Simulation summary

With hybrid DFT (HSE06), we obtain for O vacancy with added H near the amorphous HfO$_{2}$/amorphous SiO$_{2}$ interface (1.2 Å deep in a-HfO$_{2}$, measured from interface 1) (remark: one site in one model; a nearby site is lower; a lower state of another sort isn't counted; a lower structure may be missing; the passivant doesn't stay bonded at the defect; includes a wider rearrangement of the stack; not checked against measurements) a binding energy of H relative to interstitial H at 3.8 Å into the amorphous HfO$_{2}$, positive for bound, E$_{F}$ at the a-HfO$_{2}$ VBM of -0.03 eV and a binding energy versus interstitial H 3.8 Å into amorphous HfO$_{2}$, positive if bound, E$_{F}$ at the center of the a-HfO$_{2}$ band gap of -0.03 eV.